DFT results

compound & symmetry & theory & V/N [Å^3/atom] \\
\hline
CsAlCl$_2$Br$_2$ & R3m & PBEsol & 30 \\